{"compound": "Heusler Ru₂TiGa", "space_group": "#225", "method": "r2SCAN", "G-modulus [GPa]": 99, "Young's modulus (Y) [GPa]": 259}
{"compound": "Pd₅PbAs", "space_group": "#123", "method": "r2SCAN", "G-modulus [GPa]": 34, "Young's modulus (Y) [GPa]": 96}
{"compound": "Ba₂AgWO₆", "space_group": "#87", "method": "r2SCAN", "G-modulus [GPa]": 41, "Young's modulus (Y) [GPa]": 110}
{"compound": "Co3Be2Al", "space_group": "P-3m1", "method": "r2SCAN", "G-modulus [GPa]": 132, "Young's modulus (Y) [GPa]": 325}